Computed values

formula, space group, functional, result
As2SSe2, Immm, PBEsol+D3(BJ), DOS within ~0.4 eV of EF 0.347 states/eV per atom
Fe2Pt2Al, C2/m, MACE-MPA-0 (machine-learned potential), lowest ω_opt(Γ) (< 0 if imaginary) 94.24 1/cm